Calculated properties

formula; space group; case; method; remark; result
Fe1 K1 O3; No. 146; -; r2SCAN meta-GGA; without LO-TO splitting; highest optical phonon frequency at Γ 676 1/cm
Cu2 Hg1 S4 Ti1; No. 121; -; r2SCAN+rVV10; -; volume per atom 19.9 A^3/atom
Cu4Zr2Se3S3; Cm; -1.5% biaxial strain in the (001) plane; PET-MAD-S 1.6 (machine-learned potential); -; volume per atom 19.9 A^3/atom
zinc-blende SiGe; -; -; LAK; -; volume per atom 22.2 A^3/atom
N2 Na1 Ta1; No. 122; -; DFT (PBEsol); -; "elastic stiffness coefficient c33 93.55 GPa; elastic stiffness coefficient c44 44.63 GPa; VRH Poisson's ratio 0.280; polycrystalline longitudinal sound velocity 4.336 km s⁻¹; polycrystalline shear wave velocity 2.396 km s⁻¹; Debye temperature (elastic) 318.2 K"
RhPd5; P4/mmm; -2% biaxial strain in the (100) plane; HSE06 hybrid DFT; -; "density of states within about 0.2 eV of the Fermi energy 1.029 states/eV per atom; energy difference ΔE with respect to the unstrained lattice 10.08 meV/atom; avg. in-plane stress (+ = tension) -4.769 GPa"
Ba2 Br2 C1 N2; No. 12; -; DFT (PBEsol); without LO-TO splitting; highest optical phonon frequency at Γ 1987 1/cm
CmPd2; Fd-3m; -; optB86b-vdW; "not the ground state; doubtful: it includes the strain energy of another functional's geometry"; E_f -0.78 eV/atom
Al1 Ba1 Ga1 O4; No. 1; -; HSE06 hybrid DFT; doubtful: the cell and its end members may not have kept one structure; energy of mixing ΔE_mix (reference states: BaAl2O4 and BaGa2O4, both in space group C2) 4.596 meV/atom
Al7 Au1 Ba2; No. 115; -; DFT (PBEsol); without LO-TO splitting; highest optical phonon frequency at Γ 336 1/cm
Rb2CdZnSb2; P-6m2; -; PBEsol0; -; computed smallest valence-to-conduction band gap at the same k-point 1.301 eV
SiF4 (tetrafluorosilane); No. 217; -; HSE06+D3; -; minimum optical phonon frequency ω_min at the Γ point (imaginary modes negative) 108.3 1/cm
Al2 As1 In2 N3; No. 8; -; r2SCAN meta-GGA; -; "crystal density 5.348 g/cm^3; average nearest-neighbor distance ⟨d_NN⟩ 2.043 Å; a 13.32 Å; lattice parameter b 3.377 Å; unit cell dimension c 6.184 Å; conventional-cell β 116.6 deg"
Cs2AuBr; R3m; -; SCAN+rVV10; -; computed band-gap energy 3.32 eV
Au1 Co4 Ni1; No. 123; -; DFT (PBEsol); -; "elastic stiffness coefficient c13 175.3 GPa; elastic stiffness coefficient c33 267.1 GPa; elastic stiffness coefficient c44 113.4 GPa; largest single-site spin moment (m_max) 1.705 Bohr magnetons; VRH Poisson's ratio 0.315; polycrystalline longitudinal sound velocity 5.368 km s⁻¹"
Ga2AsN; Cm; -; rev-vdW-DF2; -; volume per atom 16.6 A^3/atom
Sr2Mn2OTe2F2; I4/mmm; -; r2SCAN+rVV10; -; E_f -2.44 eV/atom
As1 Au1 Cs2; No. 63; +1.5% equibiaxial strain in (001); DFT (PBEsol); without LO-TO splitting; highest optical phonon frequency at Γ 204 1/cm
MnOsAl; P4/nmm; -1% uniaxial strain along [100]; PET-OMat-S (machine-learned potential); without LO-TO splitting; highest optical phonon frequency at Γ 362 1/cm
Mo1 Te4 V1; No. 187; -; r2SCAN+rVV10; doubtful: the gap is so narrow that the bands may be crossed or inverted; computed band-gap energy 0.11 eV
Al1 In1 Li2 S3 Se1; No. 1; +1.6% equibiaxial strain in (001); HSE06 hybrid DFT; -; "computed smallest valence-to-conduction band gap at the same k-point 3.739 eV; energy difference ΔE with respect to the unstrained lattice 1.442 meV/atom; avg. in-plane stress (+ = tension) 0.642 GPa"
Rh1 Sc1 Se1; No. 216; -; MACE-MPA-0 (machine-learned potential); without LO-TO splitting; highest optical phonon frequency at Γ 178 1/cm
Ge1 Mg1 V1; No. 129; -; HSE06 hybrid DFT; -; density of states within about 0.2 eV of the Fermi energy 0.370 states/eV per atom
Li2 S1 Se1 Te2 Tl2; No. 5; -; r2SCAN+D4; doubtful: it includes the strain energy of another functional's geometry; E_f -0.64 eV/atom